DFT results

Task: estimate the r2SCAN meta-GGA result for tetragonal In2 Ni1 (space group I4/mcm, tetragonal).
Answer: mean atomic volume 18.5 Å3/atom

Q: What does r2SCAN meta-GGA give for interstitial He in Zr5Al2Si (space group Cmcm)?
A: The binding energy of an extra helium atom to the host lattice is -1.83 eV, the relaxation volume of one He interstitial is 5.2 Å^3 and the difference in total cell magnetic moment (with minus without one interstitial He atom) is 0.00 μ_B.